With HSE06 hybrid DFT, we obtain for ordered BeGe0.5Si0.5N2 (Pmc21) a computed E_g of 5.88 eV.